First-principles data

DFT (r2SCAN) gives RbSmP₄O₁₂ [C2/c] an average electron effective mass of 0.52 m0.